RPBE//rev-vdW-DF2 gives NH3 adsorbed on Rh(100) (remark: the same calculation in rev-vdW-DF2 missed its lab check on binding energies) an adsorption free energy in the harmonic approximation at 200 °C and 10 Pa of 0.45 eV, an adsorption free energy in the harmonic approximation at 300 °C and 10 Pa of 0.66 eV and an adsorption free energy in the harmonic approximation at 400 °C and 10 Pa of 0.87 eV.

r2SCAN+rVV10//rev-vdW-DF2 gives adsorbed HN(CH3)2 on the Al-terminated ZrAl3(110) slab in the D0₂₃ structure (remark: the same calculation in rev-vdW-DF2 missed its lab check on binding energies) an adsorption free energy in the harmonic approximation at 200 °C and 10 Pa of -0.07 eV, an adsorption free energy in the harmonic approximation at 300 °C and 10 Pa of 0.18 eV and an adsorption free energy in the harmonic approximation at 400 °C and 10 Pa of 0.42 eV.

optB88-vdW//rev-vdW-DF2 predicts that EtCpH adsorbed on Al-terminated NiAl(100) (EtCpH: 1-ethylcyclopentadiene) (remark: the same calculation in rev-vdW-DF2 missed its lab check on binding energies) has an adsorption free energy in the harmonic approximation at 200 °C and 10 Pa of -1.36 eV, an adsorption free energy in the harmonic approximation at 300 °C and 10 Pa of -1.05 eV and an adsorption free energy in the harmonic approximation at 400 °C and 10 Pa of -0.75 eV.

optB88-vdW//rev-vdW-DF2 predicts that Al(N(CH3)2)2(dmap) adsorbed on Al-terminated Ni2Al3(10-11) (dmap: 1-dimethylamino-2-propoxide) (remark: the same calculation in rev-vdW-DF2 missed its lab check on binding energies) has an adsorption free energy in the harmonic approximation at 200 °C and 10 Pa of -1.52 eV, an adsorption free energy in the harmonic approximation at 300 °C and 10 Pa of -1.18 eV and an adsorption free energy in the harmonic approximation at 400 °C and 10 Pa of -0.85 eV.